Simulation summary

According to harmonic transition-state theory on optB88-vdW//rev-vdW-DF2, Al(N(CH$_{3}$)$_{2}$)(CH$_{3}$)$_{2}$* → Al(CH$_{3}$)$_{2}$* + N(CH$_{3}$)$_{2}$* on the Al-terminated Al$_{3}$Ti(110) surface (remark: the same calculation in rev-vdW-DF2 missed its lab check on barriers; only an estimate, as no saddle converged; further bonds break past the saddle) has a lg(k$_{fwd}$/s⁻¹) at 200 °C of 6.4, a lg(k$_{fwd}$/s⁻¹) at 300 °C of 7.7, a lg(k$_{fwd}$/s⁻¹) at 400 °C of 8.6, a base-10 logarithm of the per-site reverse rate constant in s⁻¹ at 300 °C and unit coverages of 6.7 and a log10 of the reactive sticking coefficient at 300 °C of 0.0.

According to r2SCAN+rVV10//rev-vdW-DF2, SiI$_{3}$CH$_{3}$ adsorbed on the Cu(111) surface (remark: the same calculation in rev-vdW-DF2 missed its lab check) has a ΔE$_{ads}$ (negative for stable adsorption) of -1.14 eV and an energy of formation from CH$_{4}$(g), SiH$_{4}$(g), HI(g) and H$_{2}$(g) of -3.18 eV.

At the r2SCAN with half a core hole level, an O atom (neighbours In at 2.08 Å (which has 5 O), In at 2.20 Å (6 O), In at 2.29 Å (5 O), In at 2.33 Å (6 O)) in glassy In$_{2}$O$_{3}$ (defect-free, quenched sample 1, rearranged to a lower form, 1 eV broadening, energy scale calibrated to ZnO's measured peak) (remark: such values missed their lab check; a learned potential made the glass) shows an O K-edge XANES onset energy at σ = 0.25 Mb of 531.62 eV, a centre of gravity of the oxygen K-edge X-ray absorption spectrum over 528–548 eV of 538.14 eV, an O K-edge NEXAFS peak position (1st of 3) of 533.8 eV, an energy of the 2nd of 3 peaks in the O K-edge XANES of 538.1 eV and an O K-edge absorption peak energy (3rd of 3 peaks) of 545.0 eV.

According to r2SCAN+rVV10//rev-vdW-DF2, the reaction dmbd* → CH3C(CH2)C(CH2)CH2* + H* on Ru/Si-terminated CsCl-type RuSi(110) (dmbd: 2,3-dimethylbutadiene) (remark: the same calculation in rev-vdW-DF2 missed its lab check) has a forward barrier E$_{a}$,fwd, referenced to the adsorbed reactant of 0.95 eV and a transition-state energy referenced to the vapor-phase reactant of -0.68 eV.

According to r2SCAN-D4//ωB97X-D3(BJ), the gas-phase dissociative electron attachment e⁻ + GaMe(OiPr) → Ga(OiPr) + CH3⁻ (remark: not checked against measurements) has a thermochemical threshold E$_{th}$(0 K) of 1.04 eV.

According to DFT-r2SCAN, an O atom (bonded to 4 In; 3.67 Å from the defect) at an O vacancy (charge 0; the missing O was bonded to 2 In and 2 Zn; nearest metals In at 1.8 Å, Zn at 2.0 Å, Zn at 2.1 Å, In at 2.4 Å and Zn at 3.2 Å) in amorphous InGaZnO_x (In/Ga/Zn molar ratio 3/1/1) (remark: such values missed their lab check; a learned potential made the glass) has a ¹⁷O NMR quadrupolar coupling parameter C_Q of -1.68 MHz and an EFG tensor asymmetry of 0.51.

At the rev-vdW-DF2 level, the band of the symmetric N-H stretch of weakly hydrogen-bonded NH2 bonded to Si (the higher in wavenumber of 2 such; 2 modes per cell) at the reacting site before the step N-H* + Hf(NEtMe)4 → N-Hf(NEtMe)3* + HNEtMe on low-cristobalite SiO$_{2}$(101) (NH$_{2}$ coverage: 4.9 nm⁻²) (1.6 nm² cell) (remark: such values missed their lab check in r2SCAN+rVV10; one of several forms of this termination) shows an intensity-weighted band center in the harmonic approximation of 3340 cm^-1.

According to harmonic transition-state theory on rev-vdW-DF2, the reaction Al(acac)(CH3)* → Al(CH3)* + acac* on Mo(321) (acac: acetylacetonate) (remark: this method missed its lab check on barriers) has a lg(k$_{fwd}$/s⁻¹) at 200 °C of 2.6, a lg(k$_{fwd}$/s⁻¹) at 300 °C of 4.5, a lg(k$_{fwd}$/s⁻¹) at 400 °C of 5.8 and a base-10 logarithm of the per-site reverse rate constant in s⁻¹ at 300 °C and unit coverages of 2.1.

According to ωB97M-V//ωB97X-D3(BJ), the gas-phase dissociative electron attachment e⁻ + SnH3(NMe2) → SnH2(NMe2)⁻ + H (remark: not checked against measurements) has a thermochemical threshold E$_{th}$(0 K) of 1.11 eV.

According to DFT-r2SCAN, GaAs (F-43m) with Mg on 6.25% of the Ga sites (1.4×10²¹ cm⁻³) (periodic array of neutral dopants, at the undoped r2SCAN lattice, no spin-orbit coupling) (remark: not checked against measurements) has a free holes per dopant of 1.

At the B2GP-PLYP-D3(BJ)//ωB97X-D3(BJ) level, the gas-phase EI fragmentation pathway GaFI + e⁻ → GaF + I⁺ + 2e⁻ (remark: not checked against measurements) shows a thermochemical threshold E$_{th}$(0 K) of 11.07 eV.

According to r2SCAN+rVV10, wurtzite AlN with B on 4.17% of the cation sites and Y on 4.17% of the cation sites (stress-free, one quasi-random Al44B2Y2N48 cell) has an average volume per cation of 20.85 Å^3, an axial ratio of 1.599 and a ū (cell-averaged internal parameter) of 0.3817.

According to RPBE, a lone Mo ad-atom on W(110) (remark: the same calculation in r2SCAN+rVV10 missed its lab check on metal adatoms) has a ΔE$_{ads}$ from the free atom (negative = exothermic) of -5.134 eV.

According to DFT-r2SCAN, interstitial S in CuAl2 (space group I4/mcm) (most stable site, S next to 4 Al) (remark: rough, from a coarse k-mesh) has a defect relaxation volume of 24.5 Å^3.

At the RPBE//rev-vdW-DF2 level, the reaction Ti(CH3CH(CH3)O)3(NH2)* → Ti(CH3CH(CH3)OH)(CH3CH(CH3)O)2(NH)* on N/Ti-terminated TiN(100) (remark: this method puts whole depositions too far uphill) shows a ΔE$_{r}$ (each adsorbed species calculated separately) of 1.44 eV.

According to ωB97M-V//ωB97X-D3(BJ), the gas-phase dissociation Ge(O)Me⁻ → GeMe + O⁻ (remark: not checked against measurements) has a 0 K dissociation energy of 5.15 eV.